Calculated properties

We ran r2SCAN+rVV10 on orthorhombic AsCaSbSrZn (space group Cmc21, orthorhombic) and found that its specific heat at constant volume at 298 K is 0.308 kJ/(kg K).
We ran DFT-r2SCAN on trigonal CaO6PdSe (space group P312, trigonal) and found that its specific heat at constant volume at 298 K is 0.496 kJ/(kg K).
We ran DFT-r2SCAN on trigonal Ca10O24P6Te (space group P-3, trigonal) and found that its specific heat at constant volume at 298 K is 0.653 kJ/(kg K).
We ran r2SCAN+U on monoclinic O8P2RbW (space group P21/c, monoclinic) and found that its specific heat at constant volume at 298 K is 0.436 kJ/(kg K).